Simulation summary

At the r2SCAN meta-GGA level, V4AlC3 MAX phase [P63/mmc] shows a 300 K resistivity of 8-nm-wide square nanowires from r2SCAN, corrected for spin-orbit interaction where applicable of 44.7 μΩ cm, a τ_Drude (300 K, r2SCAN, SOC-corrected where applicable) of 20.9 fs, a ρph(77 K) from Ziman's formula (r2SCAN, with any SOC correction) of 1.96 μΩ cm, a Drude plasma energy at the r2SCAN level, with any correction for the spin-orbit interaction of 2.51 eV, a (1/ρ)(dρ/dT) of the phonon-limited resistivity at 300 K in r2SCAN with any SOC correction of 0.462 % per K and a maximum-to-minimum directional resistivity ratio from r2SCAN with any spin-orbit coupling correction of 3.65.

According to r2SCAN meta-GGA, β-MoNi4 has a 300 K resistivity of 8-nm-wide square nanowires from r2SCAN, corrected for spin-orbit interaction where applicable of 36.8 μΩ cm, a Drude scattering time τ at 300 K of 13.5 fs, a ρph(77 K) from Ziman's formula (r2SCAN, with any SOC correction) of 3.77 μΩ cm, a Drude plasma frequency calculated with r2SCAN of 3.29 eV, a (1/ρ)(dρ/dT) of the phonon-limited resistivity at 300 K in r2SCAN with any SOC correction of 0.381 % per K and a maximum-to-minimum directional resistivity ratio from r2SCAN with any spin-orbit coupling correction of 1.46.

At the r2SCAN meta-GGA level, hexagonal Zr2CdN [P6_3/mmc, #194] shows a 300 K resistivity of 8-nm-wide square nanowires from r2SCAN, corrected for spin-orbit interaction where applicable of 34.9 μΩ cm, a τ_Drude (300 K, r2SCAN, SOC-corrected where applicable) of 12.6 fs, a ρph(77 K) from Ziman's formula (r2SCAN, with any SOC correction) of 3.53 μΩ cm, a Drude plasma energy at the r2SCAN level, with any correction for the spin-orbit interaction of 3.99 eV, a (1/ρ)(dρ/dT) of the phonon-limited resistivity at 300 K in r2SCAN with any SOC correction of 0.388 % per K and a maximum-to-minimum directional resistivity ratio from r2SCAN with any spin-orbit coupling correction of 1.88.

According to r2SCAN meta-GGA, tetragonal Ti6C2O [P4_2/mnm, #136] has a 300 K resistivity of 8-nm-wide square nanowires from r2SCAN, corrected for spin-orbit interaction where applicable of 37.7 μΩ cm, a τ_Drude (300 K, r2SCAN, SOC-corrected where applicable) of 12.9 fs, a ρph(77 K) from Ziman's formula (r2SCAN, with any SOC correction) of 2.96 μΩ cm, a Drude plasma frequency calculated with r2SCAN of 3.10 eV, a (1/ρ)(dρ/dT) of the phonon-limited resistivity at 300 K in r2SCAN with any SOC correction of 0.434 % per K and a maximum-to-minimum directional resistivity ratio from r2SCAN with any spin-orbit coupling correction of 1.84.

At the r2SCAN meta-GGA level, TiNbTc2 [Fm-3m] shows a 300 K resistivity of 8-nm-wide square nanowires from r2SCAN, corrected for spin-orbit interaction where applicable of 19.8 μΩ cm, a τ_Drude (300 K, r2SCAN, SOC-corrected where applicable) of 11.2 fs, a ρph(77 K) from Ziman's formula (r2SCAN, with any SOC correction) of 1.04 μΩ cm, a Drude plasma energy at the r2SCAN level, with any correction for the spin-orbit interaction of 6.59 eV, a (1/ρ)(dρ/dT) of the phonon-limited resistivity at 300 K in r2SCAN with any SOC correction of 0.385 % per K and a maximum-to-minimum directional resistivity ratio from r2SCAN with any spin-orbit coupling correction of 1.00.

At the r2SCAN meta-GGA level, Zr3Cu4Ge2 [P-62m] shows a 300 K resistivity of 8-nm-wide square nanowires from r2SCAN, corrected for spin-orbit interaction where applicable of 103.2 μΩ cm, a τ_Drude (300 K, r2SCAN, SOC-corrected where applicable) of 14.2 fs, a ρph(77 K) from Ziman's formula (r2SCAN, with any SOC correction) of 11.77 μΩ cm, a Drude plasma energy at the r2SCAN level, with any correction for the spin-orbit interaction of 2.11 eV, a phonon-limited TCR at 300 K of 0.363 % per K and a maximum-to-minimum directional resistivity ratio from r2SCAN with any spin-orbit coupling correction of 1.10.

At the r2SCAN meta-GGA level, cubic Nb3Ni [Pm-3n, #223] shows a 300 K resistivity of 8-nm-wide square nanowires from r2SCAN, corrected for spin-orbit interaction where applicable of 115.4 μΩ cm, a τ_Drude (300 K, r2SCAN, SOC-corrected where applicable) of 4.8 fs, a ρph(77 K) from Ziman's formula (r2SCAN, with any SOC correction) of 15.69 μΩ cm, a Drude plasma energy at the r2SCAN level, with any correction for the spin-orbit interaction of 3.23 eV, a (1/ρ)(dρ/dT) of the phonon-limited resistivity at 300 K in r2SCAN with any SOC correction of 0.360 % per K and a maximum-to-minimum directional resistivity ratio from r2SCAN with any spin-orbit coupling correction of 1.00.

According to r2SCAN meta-GGA, orthorhombic TiVP [Pnma, #62] has a 300 K resistivity of 8-nm-wide square nanowires from r2SCAN, corrected for spin-orbit interaction where applicable of 56.3 μΩ cm, a τ_Drude (300 K, r2SCAN, SOC-corrected where applicable) of 19.0 fs, a ρph(77 K) from Ziman's formula (r2SCAN, with any SOC correction) of 2.29 μΩ cm, a Drude plasma energy at the r2SCAN level, with any correction for the spin-orbit interaction of 2.75 eV, a (1/ρ)(dρ/dT) of the phonon-limited resistivity at 300 K in r2SCAN with any SOC correction of 0.421 % per K and a maximum-to-minimum directional resistivity ratio from r2SCAN with any spin-orbit coupling correction of 1.35.

At the r2SCAN meta-GGA level, trigonal BaY2Se3 [P-3m1, #164] shows a 300 K resistivity of 8-nm-wide square nanowires from r2SCAN, corrected for spin-orbit interaction where applicable of 52.7 μΩ cm, a τ_Drude (300 K, r2SCAN, SOC-corrected where applicable) of 7.7 fs, a resistivity due to phonon scattering at 77 K, calculated with Ziman's formula of 7.09 μΩ cm, a Drude plasma energy at the r2SCAN level, with any correction for the spin-orbit interaction of 4.13 eV, a (1/ρ)(dρ/dT) of the phonon-limited resistivity at 300 K in r2SCAN with any SOC correction of 0.349 % per K and a maximum-to-minimum directional resistivity ratio from r2SCAN with any spin-orbit coupling correction of 1.36.

According to r2SCAN meta-GGA, trigonal Zr2TiC3 [P-3m1, #164] has a 300 K resistivity of 8-nm-wide square nanowires from r2SCAN, corrected for spin-orbit interaction where applicable of 49.7 μΩ cm, a τ_Drude (300 K, r2SCAN, SOC-corrected where applicable) of 23.6 fs, a ρph(77 K) from Ziman's formula (r2SCAN, with any SOC correction) of 0.87 μΩ cm, a Drude plasma frequency calculated with r2SCAN of 3.45 eV, a (1/ρ)(dρ/dT) of the phonon-limited resistivity at 300 K in r2SCAN with any SOC correction of 0.508 % per K and a maximum-to-minimum directional resistivity ratio from r2SCAN with any spin-orbit coupling correction of 1.11.

According to r2SCAN meta-GGA, Sr2CuSi3 [Fmmm] has a 300 K resistivity of 8-nm-wide square nanowires from r2SCAN, corrected for spin-orbit interaction where applicable of 98.8 μΩ cm, a τ_Drude (300 K, r2SCAN, SOC-corrected where applicable) of 40.6 fs, a ρph(77 K) from Ziman's formula (r2SCAN, with any SOC correction) of 5.23 μΩ cm, a Drude plasma energy at the r2SCAN level, with any correction for the spin-orbit interaction of 1.69 eV, a phonon-limited TCR at 300 K of 0.388 % per K and a maximum-to-minimum directional resistivity ratio from r2SCAN with any spin-orbit coupling correction of 2.66.

According to r2SCAN meta-GGA, tetragonal Ba3Nb2S7 [I4/mmm, #139] has a 300 K resistivity of 8-nm-wide square nanowires from r2SCAN, corrected for spin-orbit interaction where applicable of 45.1 μΩ cm, a Drude scattering time τ at 300 K of 9.8 fs, a ρph(77 K) from Ziman's formula (r2SCAN, with any SOC correction) of 8.32 μΩ cm, a Drude plasma frequency calculated with r2SCAN of 2.97 eV, a (1/ρ)(dρ/dT) of the phonon-limited resistivity at 300 K in r2SCAN with any SOC correction of 0.371 % per K and a maximum-to-minimum directional resistivity ratio from r2SCAN with any spin-orbit coupling correction of 78.64.